orthorhombic SnBr₂ (space group #20)
functional: hybrid DFT (HSE06)
theoretical smallest direct gap: 2.70 eV
experimental value: SnBr2 (Pnma): band gap 3.4 eV